{"formula": "ordered W₀.₅Mo₀.₅Se₂", "sg": "P2₁/m, #11", "case": "under uniaxial strain of +2.4% in the [100] direction", "xc": "PBE+D3(BJ)", "lattice constant a [Å]": 6.051, "lattice constant b [Å]": 3.266, "lattice constant c [Å]": 12.49, "density [g/cm³]": 8.046, "mean distance to the nearest neighbour [Å]": 2.542, "shortest distance from Mo to its first shell of neighbours [Å]": 2.506}